Computed values

r2SCAN+U run on PuSrK2Br6 (P21/c) finished: magnetic moment = 0.6 μB/atom
DFT (r2SCAN) run on AuFe2La6 (Immm) finished: magnetic moment = 0.0 μB/atom
DFT (r2SCAN) run on Al2CuMo (P4/mmm) finished: magnetic moment = 0.0 μB/atom
r2SCAN+U run on URb2Cl6 (P21/c) finished: magnetic moment = 0.2 μB/atom
DFT (r2SCAN) run on GaPdTeO6 (C2/c) finished: magnetic moment = 0.1 μB/atom
DFT (r2SCAN) run on V2PuHgO8 (C2/m) finished: magnetic moment = 0.3 μB/atom
DFT (r2SCAN) run on Mn3P2 (C2/m) finished: magnetic moment = 0.0 μB/atom
DFT (r2SCAN) run on SnTi2S (R3m) finished: magnetic moment = 0.0 μB/atom
r2SCAN+U run on Mn(VO)2(PO4)2·4H2O (I4/m) finished: magnetic moment = 0.0 μB/atom
DFT (r2SCAN) run on TiPt2Al4 (R-3m) finished: magnetic moment = 0.0 μB/atom
r2SCAN+U run on Bi3Mn2O7 (Cm) finished: magnetic moment = 0.0 μB/atom
r2SCAN+rVV10 run on Ba2N2I (C2/c) finished: magnetic moment = 0.0 μB/atom
r2SCAN+rVV10 run on PaHCl (R-3m) finished: magnetic moment = 0.3 μB/atom
r2SCAN+U+rVV10 run on MoP5O15 (P21/m) finished: magnetic moment = 0.0 μB/atom
DFT (r2SCAN) run on Ga2Co3Fe3 (Pmmm) finished: magnetic moment = 1.5 μB/atom
r2SCAN+rVV10 run on C10H6CuN6O8 (P-1) finished: magnetic moment = 0.0 μB/atom